Calculated properties

At the r2SCAN level, Cu self-diffusion in bulk fcc Cu (remark: this method missed its lab check) shows an E_f(V_Cu) of 1.16 eV and a Cu self-interstitial formation energy of 3.50 eV. At the r2SCAN level, Cu self-diffusion along the coincidence interface of Cu(001) with TiN(001) (13:9 heterointerface supercell, azimuthal angle 33.7°, misfit strain of 1.5% and 1.5% accommodated in TiN) (remark: this method missed its lab check; an idealized interface) shows an E_f(V_Cu) of 0.25 eV and a Cu self-interstitial formation energy of 0.45 eV. At the r2SCAN level, Cu self-diffusion along the coincidence interface of Cu(111) with Ti(0001) (4:3 coincidence cell, rotation angle 30°, Ti strained by -0.6% and -0.6%) (remark: this method missed its lab check; an idealized interface; metastable, as the host can rebuild around the defect) shows an E_f(V_Cu) of 1.15 eV. At the r2SCAN level, Cu self-diffusion along the coincidence interface of Cu(111) with W(110) (matched at 10:8 surface cells, rotated by 5.3°, W strained by -0.3% and -2.3%) (remark: this method missed its lab check; an idealized interface) shows an E_f(V_Cu) of 0.94 eV and a Cu self-interstitial formation energy of 2.76 eV.